Computed values

| Crystal | Space group | System | Theory | d_min(I–I) [Å] | Smallest separation between any iodine atom and its nearest copper neighbour [Å] | d_min(Cu–Cu) [Å] |
|---|---|---|---|---|---|---|
| cubic Cu | Fm-3m | iodine atoms randomly occupying copper lattice sites, 2.9 defects per 100 lattice sites | PBEsol | 3.09 | 2.46 | 2.30 |